Task: estimate the rVV10 result for Si on the Se site (Si_Se) in 1T-tin(IV) selenide (site fraction 1/18).
Answer: substitution energy 1.42 eV